1. perovskite cell of 8 SrZrO3 units with 1 of its strontium atoms replaced by magnesium, stress-free, space group Pm, pseudocubic axes a ≤ b ≤ c: DFT (LDA) (remark: not checked against measurements) unit-cell edge length a 4.038 Å, unit-cell dimension b 4.043 Å, lattice parameter c 4.049 Å, volume per f.u. 66.08 Å3, average inter-octahedral bond angle at the shared anions 152.2 °, largest absolute difference between a cell angle and 90° 1.0 °
2. AlN with dual cation substitution by Mg (25%) and W (8.33%) in the layered-hexagonal (h-BN-type) phase, layers held planar, cell and ions relaxed to zero stress, single Al32Mg12W4N48 SQS cell: DFT (LDA) (remark: not checked against measurements) unit-cell edge length a 3.376 Å, lattice constant c 4.166 Å
3. zb-Zn0.67Mg0.33O:Ca with Ca on 4.17% of cation sites, cell and ions relaxed to zero stress, single Zn30Mg16Ca2O48 SQS cell: DFT-r2SCAN (remark: not checked against measurements) unit-cell edge length a 4.578 Å
4. Ba/Hf co-doped SrTiO3 perovskite (2 Ba replacing Sr and 2 Hf replacing Ti per 8 f.u.), one SQS realization, cell and ions fully relaxed at 0 GPa, Cc, axes apc ≤ bpc ≤ cpc: r2SCAN+rVV10 (remark: not checked against measurements) unit-cell edge length a 3.967 Å, unit-cell dimension b 3.967 Å, lattice parameter c 3.995 Å, volume per f.u. 62.85 Å3, average inter-octahedral bond angle at the shared anions 168.6 °, largest absolute difference between a cell angle and 90° 0.1 °
5. AlN in the flat-layer P6_3/mmc-type hexagonal structure (planarity imposed), cation sites 6.25% occupied by Zr and 2.08% vacant for charge neutrality, +1% biaxial strain relative to the wurtzite phase's (0001) plane, one Al44Zr3N48 SQS cell: r2SCAN+rVV10 (remark: not checked against measurements) unit-cell edge length a 3.180 Å, lattice constant c 4.385 Å
6. layered hexagonal ZnO doped with 25 cat% Ca, held flat, +3% biaxial strain relative to the wurtzite phase's (0001) plane, one Zn36Ca12O48 SQS cell: DFT-PBEsol (remark: not checked against measurements) unit-cell edge length a 3.466 Å, lattice constant c 4.688 Å
7. wurtzite GaN with Zn on 8.33% of the cation sites and Hf on 8.33% of the cation sites, (0001) film at +2% biaxial strain, one quasi-random Ga40Zn4Hf4N48 cell: DFT-PBEsol (remark: not checked against measurements) unit-cell edge length a 3.288 Å, lattice constant c 5.133 Å
8. Pca2₁ HfO2 with Si on 6.25% and Sn on 6.25% of the cation sites, cell and ions relaxed to zero stress, single Hf28Si2Sn2O64 SQS cell: r2SCAN+rVV10 (remark: not checked against measurements; the polar phase is strongly distorted) unit-cell edge length a 5.314 Å, cell length b 4.985 Å, lattice constant c 5.036 Å
9. Ba/Zr co-doped SrTiO3 perovskite (4 Ba replacing Sr and 4 Zr replacing Ti per 8 f.u.), stress-free P1 structure, one SQS configuration, axes of the pseudocubic cell with a ≤ b ≤ c: r2SCAN+rVV10 (remark: not checked against measurements) unit-cell edge length a 4.043 Å, unit-cell dimension b 4.067 Å, lattice parameter c 4.068 Å, volume per f.u. 66.90 Å3, average inter-octahedral bond angle at the shared anions 168.3 °, largest absolute difference between a cell angle and 90° 0.1 °
10. Ba-doped Sr5Ti4O13 (Ruddlesden-Popper phase, 2 Sr replaced per 2 formula units), lowest arrangement found, stress-free, space group Cm, the ideal Ruddlesden-Popper cell's axes a ≤ b: r2SCAN+rVV10 (remark: not checked against measurements) unit-cell edge length a 3.918 Å, unit-cell dimension b 3.918 Å, lattice parameter c 36.040 Å, volume per f.u. 276.56 Å3, average inter-octahedral bond angle at the shared anions 177.8 °
11. Pca2₁ ZrO2 with Ge on 6.25% and Sn on 6.25% of the cation sites, cell and ions relaxed to zero stress, single Zr28Ge2Sn2O64 SQS cell: DFT-PBEsol (remark: not checked against measurements) unit-cell edge length a 5.297 Å, cell length b 5.028 Å, lattice constant c 5.064 Å
12. zb-Al0.75Sc0.25N:Mg,Hf with Mg on 8.33% and Hf on 8.33% of cation sites, cell and ions relaxed to zero stress, single Al28Sc12Hf4Mg4N48 SQS cell: DFT-PBEsol (remark: not checked against measurements) unit-cell edge length a 4.567 Å
13. rock-salt MgO:(Li,F) with 2 Li_Mg and 2 F_O in 16 formula units, lowest arrangement found, stress-free, space group Fmmm, pseudocubic axes a ≤ b ≤ c: DFT (LDA) (remark: not checked against measurements) unit-cell edge length a 4.149 Å, unit-cell dimension b 4.157 Å, lattice parameter c 4.157 Å, volume per f.u. 17.93 Å3
14. rock salt GaN with Be on 12.5% of the cation sites and Ti on 12.5% of the cation sites, stress-free, one quasi-random Ga36Be6Ti6N48 cell: DFT (LDA) (remark: not checked against measurements) unit-cell edge length a 4.177 Å
15. rock salt AlN with Mg on 16.7% of the cation sites and Ge on 16.7% of the cation sites, stress-free, one quasi-random Al32Mg8Ge8N48 cell: r2SCAN+rVV10 (remark: not checked against measurements) unit-cell edge length a 4.096 Å
16. Pca2₁ ZrO2 with Ba on 3.12% and W on 3.12% of the cation sites, cell and ions relaxed to zero stress, single Zr30BaWO64 SQS cell: DFT-r2SCAN (remark: not checked against measurements) unit-cell edge length a 5.318 Å, cell length b 5.097 Å, lattice constant c 5.126 Å
17. La,Sc-codoped polar orthorhombic (Pca2_1) ZrO2 with La on 3.12% and Sc on 3.12% of the cation sites and compensating vacancies on 1.56% of the O sites, cell and ions relaxed to zero stress, single Zr30LaScO63 SQS cell: DFT-r2SCAN (remark: not checked against measurements) unit-cell edge length a 5.293 Å, cell length b 5.079 Å, lattice constant c 5.120 Å
18. layered hexagonal AlN doped with 33.3 cat% Y, held flat, 0% biaxial strain relative to the wurtzite phase's (0001) plane, one Al32Y16N48 SQS cell: DFT-r2SCAN (remark: not checked against measurements) unit-cell edge length a 3.350 Å, lattice constant c 4.953 Å
19. layered hexagonal AlN doped with 4.17 cat% Fe, held flat, cell and ions relaxed to zero stress, single Al46Fe2N48 SQS cell: DFT-r2SCAN (remark: not checked against measurements) unit-cell edge length a 3.298 Å, lattice constant c 4.152 Å
20. ZnO in the flat-layer P6_3/mmc-type hexagonal structure (planarity imposed), cation sites 4.17% occupied by Hf and 4.17% vacant for charge neutrality, cell and ions relaxed to zero stress, single Zn44Hf2O48 SQS cell: DFT-PBEsol (remark: not checked against measurements) unit-cell edge length a 3.423 Å, lattice constant c 4.486 Å
21. wurtzite ZnO co-doped with Na (8.33% of cation sites) and B (8.33% of cation sites), cell and ions relaxed to zero stress, single Zn40Na4B4O48 SQS cell: DFT-r2SCAN (remark: not checked against measurements) unit-cell edge length a 3.244 Å, lattice constant c 5.132 Å
22. rock salt ZnO with Ga on 12.5% of the cation sites and compensating vacancies on 6.25% of the cation sites, stress-free, one quasi-random Zn39Ga6O48 cell: r2SCAN+rVV10 unit-cell edge length a 4.239 Å
23. perovskite CaTiO3 with 2 Ba for Ca and 2 Zr for Ti in 8 formula units, one quasi-random cell, stress-free, space group Cc, pseudocubic axes a ≤ b ≤ c: DFT-PBEsol (remark: not checked against measurements) unit-cell edge length a 3.893 Å, unit-cell dimension b 3.893 Å, lattice parameter c 3.971 Å, volume per f.u. 60.18 Å3
24. layered hexagonal (held flat) Zn0.67Mg0.33O with Ca on 8.33% of the cation sites, stress-free, one quasi-random Zn28Mg16Ca4O48 cell: DFT-r2SCAN (remark: not checked against measurements) unit-cell edge length a 3.493 Å, lattice constant c 4.380 Å